Computed values

* zavaritskite (BiOF) (P4/nmm): r²SCAN bulk modulus B 124 GPa
* rhombohedral Ti5MoC2N4 (R3m, No. 160): r²SCAN bulk modulus B 301 GPa
* tetragonal Sr2La3Ti2V2N10 (I4/mmm, No. 139): r²SCAN bulk modulus B 143 GPa
* colusite Cu13CrGe3S16: r²SCAN bulk modulus B 83 GPa
* trigonal Rb4Ba6Ni5Ir5O30 (P-3m1, No. 164): r²SCAN bulk modulus B 107 GPa
* orthorhombic CaOs2O6 (Pnma, No. 62): r²SCAN bulk modulus B 151 GPa
* hexagonal Cu5FeSc4Al2O13 (P-6m2, No. 187): r2SCAN+U bulk modulus B 164 GPa
* trigonal La6Gd2O11 (P-3m1, No. 164): r²SCAN bulk modulus B 103 GPa
* orthorhombic LiNiCo2O4 (Imma, No. 74): r2SCAN+U bulk modulus B 168 GPa
* cubic Nb12WMn3 (Fm-3, No. 202): r²SCAN bulk modulus B 166 GPa
* BiNi2ScO6 (R3): r2SCAN+U bulk modulus B 171 GPa
* Y12Fe5Pb (Immm): LDA bulk modulus B 65 GPa
* tetragonal CrAl3 (I4/mmm, No. 139): r²SCAN bulk modulus B 101 GPa
* orthorhombic Nb3Mn3ZnSi2 (Pnma, No. 62): r²SCAN bulk modulus B 147 GPa
* MgHg2Se3 (Imm2): r2SCAN+rVV10 bulk modulus B 52 GPa
* tetragonal NdMn2SnSi (I4mm, No. 107): r²SCAN bulk modulus B 77 GPa
* CuPt-ordered In2SbAs (R3m, No. 160): r2SCAN+rVV10 bulk modulus B 52 GPa
* rhombohedral Zr3O (R-3, No. 148): r²SCAN bulk modulus B 140 GPa
* orthorhombic Fr5InTe4 (I222, No. 23): r2SCAN+rVV10 bulk modulus B 9 GPa
* BaPbSn (Pnma): r2SCAN+rVV10 bulk modulus B 24 GPa
* tetragonal LiZn2FeTe4 (I-42m, No. 121): r2SCAN+rVV10 bulk modulus B 41 GPa
* hexagonal TaN (tantalum nitride) (P63/mmc, No. 194): r²SCAN bulk modulus B 360 GPa [experimental value: TaN (phase not stated): bulk modulus = 288 GPa]
* tetragonal Mn2Ni4Al3 (I4/mmm, No. 139): r²SCAN bulk modulus B 142 GPa
* monoclinic CuSiO3 (copper metasilicate) (P21/c, No. 14): r2SCAN+U bulk modulus B 91 GPa
* cubic WCo2Pt (Fm-3m, No. 225): r²SCAN bulk modulus B 256 GPa
* orthorhombic LuCuO3 (Cmc21, No. 36): r2SCAN+U bulk modulus B 157 GPa
* orthorhombic Li2MgFeO4 (C2221, No. 20): r2SCAN+U bulk modulus B 121 GPa
* orthorhombic Co3Se4 (tricobalt tetraselenide) (Cmmm, No. 65): r²SCAN bulk modulus B 69 GPa
* orthorhombic AcCoNi4 (Cmmm, No. 65): PBEsol bulk modulus B 141 GPa
* tetragonal LaCuAl3 (I4mm, No. 107): PBEsol bulk modulus B 88 GPa
* Co2Fe2VO6(PO4) (C2): r2SCAN+U bulk modulus B 132 GPa
* triclinic YScB2O6 (P-1, No. 2): r²SCAN bulk modulus B 178 GPa